monoclinic HfO2 in P21/c, W on Hf's site, net spin 0 μB at charge +2 and 1 μB at charge +1
functional: r²SCAN
remark: the host also self-traps holes; such energies were too low in their lab check
vertical emission energy if radiative (hole capture at charge +1): 1.38 eV
vertical photoionization energy (hole release from charge +2): 3.07 eV